First-principles data

- KLaSn2O6 (P4/mmm), under biaxial strain of +2% in the (110) plane, other dimensions fixed: DFT (PBE) elastic strain energy 10.84 meV atom⁻¹, mean in-plane stress (negative in compression) 6.222 GPa